Calculated properties

Crystal  System  Theory  Remark  Electron-impact ionization rate coefficient (Maxwellian electrons, kT = 2 eV) [m³/s]  Electron-impact ionization rate coefficient (Maxwellian electrons, kT = 3 eV) [m³/s]  Electron-impact ionization rate coefficient (Maxwellian electrons, kT = 5 eV) [m³/s]  Electron-impact ionization rate coefficient (Maxwellian electrons, kT = 10 eV) [m³/s]
gaseous Co(allyl)(CO)2  name: (allyl)dicarbonylcobalt  binary-encounter-Bethe (BEB) theory on G0W0 levels//ωB97X-D3(BJ)  not checked against measurements  7.8e-16  4.6e-15  2.5e-14  1.2e-13
gaseous Ru(NH2)(hfac)(CO)2  name: amidodicarbonyl(hexafluoroacetylacetonato)ruthenium  binary-encounter-Bethe (BEB) theory on Hartree-Fock orbitals with an ωB97M-V threshold  not checked against measurements  3.6e-16  2.8e-15  2e-14  1.3e-13
gaseous ReO2(OMe)  name: methoxodioxorhenium  binary-encounter-Bethe (BEB) theory on G0W0 levels//ωB97X-D3(BJ)  not checked against measurements  2.8e-16  2.2e-15  1.5e-14  7.9e-14
gaseous Mo(acac)3  name: tris(acetylacetonato)molybdenum  binary-encounter-Bethe (BEB) theory on Hartree-Fock orbitals with an ωB97M-V threshold  not checked against measurements  1.8e-15  1.1e-14  5.9e-14  3e-13
gaseous SeHBr  name: bromohydridoselenium  binary-encounter-Bethe (BEB) theory on G0W0 levels//ωB97X-D3(BJ)  not checked against measurements  4e-16  3e-15  1.7e-14  7.8e-14
gaseous PH2(OMe)  name: methoxyphosphine  binary-encounter-Bethe (BEB) theory on G0W0 levels//ωB97X-D3(BJ)  not checked against measurements  2.1e-16  1.7e-15  1.2e-14  6.1e-14
gaseous XeF  name: xenon monofluoride  binary-encounter-Bethe (BEB) theory on G0W0 levels//ωB97X-D3(BJ)  not checked against measurements  7.1e-17  8.1e-16  6.5e-15  3.8e-14
gaseous BMe2(OH2)  name: aquadimethylboron  binary-encounter-Bethe (BEB) theory on G0W0 levels//ωB97X-D3(BJ)  not checked against measurements  1.1e-15  5e-15  2.2e-14  9.4e-14